Simulation summary

aluminum nitride, nearest-neighbor Mg_{Al}–Zn_{Al} pair, charge -1, spin 1/2, about Cs symmetry, nucleus: N with 3 Al at 1.85 to 1.88 Å and 1 Zn at 1.99 Å, 3.2 Å from the atom with the most spin, mean of 2 alike | DFT-HSE06 | a_iso(¹⁴N): 4.01 MHz | nitrogen-14 anisotropic hyperfine parameter (A∥ − a)/2: 3.57 MHz | ¹⁴N nuclear quadrupole coupling constant: 0.96 MHz | EFG asymmetry (Vxx − Vyy)/Vzz: 0.38 | Voronoi spin population of the atom: 0.066 electrons | site-projected net spin of s character (PAW sphere): 0.002 electrons
gallium nitride, Ruᵢ, charge +1, spin 1/2, about Cs symmetry, nucleus: N with 4 Ga at 1.92 to 2.03 Å and 1 Ru at 2.50 Å, 2.5 Å from the atom with the most spin | PBEsol on HSE06 geometries (remark: this charge is never the stable one) | a_iso(¹⁴N): 72.0 MHz | nitrogen-14 anisotropic hyperfine parameter (A∥ − a)/2: 5.68 MHz | Voronoi spin population of the atom: 0.135 electrons